Calculated properties

When rock-salt SrO (Fm-3m) is calculated with DD-RSH-CAM with spin-orbit coupling, the calculated smallest vertical gap relative to the band gap Eg, both from DD-RSH-CAM is 0.07 eV.

When Ba4Hf3O10 (I4/mmm) is calculated with DD-RSH-CAM with spin-orbit coupling, the calculated smallest vertical gap relative to the band gap Eg, both from DD-RSH-CAM is 0.12 eV.

We ran DD-RSH-CAM with spin-orbit coupling on CaGe(BO3)2 (R-3) and found that its calculated smallest vertical gap relative to the band gap Eg, both from DD-RSH-CAM is 0.13 eV.

When Sr3(AsO4)2 (R-3m) is calculated with DD-RSH-CAM with spin-orbit coupling, the calculated smallest vertical gap relative to the band gap Eg, both from DD-RSH-CAM is 0.06 eV.

When Pb2Pa2O7 (Fd-3m) is calculated with DD-RSH-CAM with spin-orbit coupling, the calculated smallest vertical gap relative to the band gap Eg, both from DD-RSH-CAM is 0.04 eV.

We ran DD-RSH-CAM on PrSF (P4/nmm) (remark: 4f levels left out) and found that its calculated smallest vertical gap relative to the band gap Eg, both from DD-RSH-CAM is 0.00 eV.

We ran DD-RSH-CAM with spin-orbit coupling on Sr3Nb2O8 (R-3m) and found that its calculated smallest vertical gap relative to the band gap Eg, both from DD-RSH-CAM is 0.00 eV.

When CuSbS3 (R-3) is calculated with DD-RSH-CAM with spin-orbit coupling, the calculated smallest vertical gap relative to the band gap Eg, both from DD-RSH-CAM is 0.06 eV.

When In2AlN3 (Cmc21) is calculated with DD-RSH-CAM with spin-orbit coupling, the calculated smallest vertical gap relative to the band gap Eg, both from DD-RSH-CAM is 0.00 eV.

We ran DD-RSH-CAM with spin-orbit coupling on Zn3WN4 (Pmn21) and found that its calculated smallest vertical gap relative to the band gap Eg, both from DD-RSH-CAM is 0.23 eV.

When ferroelectric lithium tantalate is calculated with DD-RSH-CAM with spin-orbit coupling, the calculated smallest vertical gap relative to the band gap Eg, both from DD-RSH-CAM is 0.02 eV.

When cubic strontium zirconate (Pm-3m) is calculated with DD-RSH-CAM with spin-orbit coupling, the calculated smallest vertical gap relative to the band gap Eg, both from DD-RSH-CAM is 0.48 eV.

We ran DD-RSH-CAM with spin-orbit coupling on Ba7Nb4MoO20 (P3m1) and found that its calculated smallest vertical gap relative to the band gap Eg, both from DD-RSH-CAM is 0.04 eV.

We ran DD-RSH-CAM with spin-orbit coupling on BaTeS3 (Pnma) and found that its calculated smallest vertical gap relative to the band gap Eg, both from DD-RSH-CAM is 0.22 eV.

We ran DD-RSH-CAM with spin-orbit coupling on NASICON-type RbZr2(AsO4)3 and found that its calculated smallest vertical gap relative to the band gap Eg, both from DD-RSH-CAM is 0.00 eV.

We ran DD-RSH-CAM with spin-orbit coupling on MgTa2N4 (Cmcm) and found that its calculated smallest vertical gap relative to the band gap Eg, both from DD-RSH-CAM is 0.55 eV.

When ZnAlON (Pmc21) is calculated with DD-RSH-CAM with spin-orbit coupling, the calculated smallest vertical gap relative to the band gap Eg, both from DD-RSH-CAM is 0.47 eV.

When SrAg2SnS4 (I222) is calculated with DD-RSH-CAM with spin-orbit coupling, the calculated smallest vertical gap relative to the band gap Eg, both from DD-RSH-CAM is 0.85 eV.

When Y2ScN3 (P-3m1) is calculated with DD-RSH-CAM with spin-orbit coupling, the calculated smallest vertical gap relative to the band gap Eg, both from DD-RSH-CAM is 0.62 eV.

We ran DD-RSH-CAM with spin-orbit coupling on InAsS3 (Cmc21) and found that its calculated smallest vertical gap relative to the band gap Eg, both from DD-RSH-CAM is 0.61 eV.

We ran DD-RSH-CAM with spin-orbit coupling on bixbyite In2O3 (Ia-3) and found that its calculated smallest vertical gap relative to the band gap Eg, both from DD-RSH-CAM is 0.00 eV.

When CaBe2N2 (I4/mcm) is calculated with DD-RSH-CAM, the calculated smallest vertical gap relative to the band gap Eg, both from DD-RSH-CAM is 0.18 eV.

We ran DD-RSH-CAM on CaSc2O4 (calcium scandate) (Pnma) and found that its calculated smallest vertical gap relative to the band gap Eg, both from DD-RSH-CAM is 0.00 eV.

When Ag2InAlO4 (P-3m1) is calculated with DD-RSH-CAM with spin-orbit coupling, the calculated smallest vertical gap relative to the band gap Eg, both from DD-RSH-CAM is 0.98 eV.